MS1 run on InAuZrTe3, (010) film, about 8 Å thick (on the ordered crystal's own axes), with Hg for the outermost In finished: DOS within ~0.2 eV of EF = 0.580 states/eV per atom
r2SCAN run on Ga2GeSe (space group I-42d) finished: polycrystalline shear modulus in the Voigt-Reuss-Hill approximation = 35.82 GPa, Young's modulus (Voigt–Reuss–Hill average) = 89.61 GPa, elastic constant C11 = 91.30 GPa, elastic constant C12 = 45.82 GPa, elastic constant C13 = 41.99 GPa, elastic constant C33 = 97.42 GPa
r²SCAN+rVV10 run on Hf-Zr-Ag compound HfZr4Ag (space group P4/mmm), (110) surface plane, t_film = 6.6 Å finished: vacuum work function = 3.89 eV
SevenNet-0 (machine-learned potential) run on Ga3InP2Sb2 (space group P-4m2), B_Ga (next to 4 Sb), 1-in-12 replacement finished: substitution energy E_sub = 1.50 eV
PBEsol run on Nb4Co5Sb5 (space group I-4), Ti substituting for Nb, 1 in 8 (remark: doubtful) finished: net magnetic moment of the simulation cell (spin only) = 0.300 Bohr magnetons, largest local magnetic moment (spin contribution) = 0.032 Bohr magnetons
HSE06 run on Zr-Ag compound ZrAg4 (space group Immm), (001) surface plane, t_film = 21.8 Å (remark: doubtful: it includes the strain energy of another functional's geometry) finished: surface energy γ = 0.79 J/m^2
HSE06 run on In3Al3P5Sb (space group Cm) finished: calculated largest gap near EF = 1.518 eV, calculated energy separation between the highest filled and lowest empty states = 1.518 eV
HSE12s run on hafnium niobium aluminum carbide HfNb2AlC2 (space group P63/mmc), neutral O_i, supercell of 48 atoms finished: DOS within ~0.4 eV of EF = 0.258 states/eV per atom
PBEsol run on Br6K2RbSb (space group R3), Cl_Br (site 2 of 2), 1-in-18 replacement finished: calculated largest gap near EF = 3.127 eV, calculated energy separation between the highest filled and lowest empty states = 3.127 eV
r²SCAN+rVV10 run on Mg-Y-Pd compound Mg2YPd5 (space group I4/mmm), Pb_Mg, 1-in-8 replacement (remark: doubtful: it includes the strain energy of another functional's geometry) finished: substitution energy E_sub = 0.86 eV
mBEEF run on Mg-Y-Pt compound Mg4YPt2 (space group P42/mnm), neutral v_Pt, supercell of 28 atoms finished: DOS within ~0.4 eV of EF = 0.531 states/eV per atom
PET-OMAD-S (machine-learned potential) run on Al4InPSb4 (space group I-4) finished: ΔEf = -0.17 eV per atom
r²SCAN+D3(BJ)-ATM+SOC run on Pt-Pd-Cu compound Pt4PdCu4 (space group I4/mmm) finished: DOS within ~0.4 eV of EF = 0.695 states/eV per atom
PBEsol run on C15 Fe2La (space group Fd-3m), neutral La_Fe, supercell of 24 atoms finished: DOS within ~0.4 eV of EF = 1.173 states/eV per atom, spin polarisation near the Fermi level = -39.46 %, net magnetic moment of the simulation cell (spin only) = 22.12 Bohr magnetons, largest local magnetic moment (spin contribution) = 1.861 Bohr magnetons
r²SCAN-L run on titanium germanide Ti5Ge3 (space group P63/mcm), Cu_Ge, 1-in-12 replacement finished: DOS within ~0.4 eV of EF = 0.769 states/eV per atom
PBEsol run on Sc3RhIn3Sn2 (space group P31m), neutral Rh-on-Sc antisite, 27-atom cell finished: DOS within ~0.4 eV of EF = 0.454 states/eV per atom